First-principles data

1. hafnon (hafnium(IV) silicate), pair made of a lanthanum-for-hafnium substitution and a fluorine-for-oxygen substitution, charge -1, spin 1/2, about Cs symmetry, nucleus: F with 1 Si at 1.85 Å, 1 Hf at 2.37 Å and 1 La at 2.42 Å, part of the defect, 1.85 Å from the atom with the most spin: PBEsol on HSE06 geometries (remark: this charge is never the stable one; in a test radical the isotropic part was over 25% off the all-electron value) Fermi contact hyperfine constant for ¹⁹F -3.81 MHz, anisotropic hf coupling A_aniso of ¹⁹F (A∥ = A_iso + 2A_aniso) 1.87 MHz
2. o-hafnium(IV) oxide (space group Pca21, orthorhombic), pair made of a lanthanum-for-hafnium substitution and a fluorine-for-oxygen substitution, charge -1, spin 1/2, on the O site with 3 Hf at a mean 2.10 Å, about C1 symmetry, nucleus: F with 2 Hf at 2.15 to 2.17 Å and 1 La at 2.47 Å, part of the defect, 2.15 Å from the atom with the most spin: HSE06 hybrid DFT (remark: this charge is never the stable one; the electron may be partly the host's own; in a test radical the isotropic part was over 25% off the all-electron value) Fermi contact hyperfine constant for ¹⁹F -2.80 MHz, anisotropic hf coupling A_aniso of ¹⁹F (A∥ = A_iso + 2A_aniso) 3.73 MHz
3. β-Ga2O3 (space group C2/m), F on O's site next to Zn on Ga's site, charge +1, spin 1/2, on the Ga site with 4 O at a mean 1.84 Å and the O site with 3 Ga at a mean 1.91 Å, about C1 symmetry, nucleus: F with 1 Zn at 2.02 Å and 2 Ga at 2.07 to 2.10 Å, part of the defect, 3.1 Å from the atom with the most spin: PBEsol on HSE06 geometries (remark: in a test radical the isotropic part was over 25% off the all-electron value) Fermi contact hyperfine constant for ¹⁹F -4.03 MHz, anisotropic hf coupling A_aniso of ¹⁹F (A∥ = A_iso + 2A_aniso) 3.52 MHz
4. sinoite (disilicon dinitride oxide), pair made of a phosphorus-for-silicon substitution and a fluorine-for-oxygen substitution, charge +1, spin 1/2, about C1 symmetry, nucleus: F with 1 Si at 1.60 Å, part of the defect, 2.86 Å from the atom with the most spin: r2SCAN on HSE06 geometries (remark: in a test radical the isotropic part was over 25% off the all-electron value) Fermi contact hyperfine constant for ¹⁹F 4.74 MHz, anisotropic hf coupling A_aniso of ¹⁹F (A∥ = A_iso + 2A_aniso) 1.10 MHz